Computed values

Mg5Y3 [Cmmm], neutral Mg vacancy (site 2 of 3), 32-atom cell by BEEF-vdW => density of states within about 0.4 eV of the Fermi level 0.913 states/eV per atom
BaCaZn, (110) thin film, approx. thickness 11 Å, Eu instead of the outermost Ba by optPBE-vdW => density of states within about 0.2 eV of the Fermi level 1.140 states/eV per atom, spin polarisation near the Fermi level 10.62 %, largest spin moment on one atom 6.702 μB
MgCd5Hg2Te8 [Pm], neutral Te vacancy (site 5 of 8), 32-atom cell, from the pure elements by r2SCAN => formation energy 0.3 eV
Al3In9P2Sb10 [Cm, monoclinic] by r2SCAN => mean distance from In to its 4 nearest neighbours 2.788 Å, mean distance from Al to its 4 nearest neighbours 2.640 Å
CrMnSe4 [P2/m, monoclinic], 2D form, 1-layer-thick film by rVV10 => magnetic moment 0.9 μB per atom
InGa2As3 [C2221, orthorhombic], Mg atom occupying an In lattice site, 1 of 4 replaced by r2SCAN+rVV10 => substitution energy 0.2 eV
LiCrP2O7 [P21, monoclinic], As atom occupying an O lattice site (site 1 of 7), 1 of 28 replaced by HSE06 => computed widest gap near the Fermi level 2.554 eV, computed gap between filled and empty levels 2.554 eV, net spin moment of the cell 11 μB, largest spin moment on one atom 3.012 μB
YCoSb2 [P4/nmm], (100) surface, 8.5 Å film by PBEsol+SOC => magnetic moment 0.1 μB per atom